First-principles data

* MoSi2-type Al₂Os: r²SCAN calculated density 9.82 g/cm3, energy relative to competing phases -89 meV per atom, energy of cohesion 5.72 eV atom⁻¹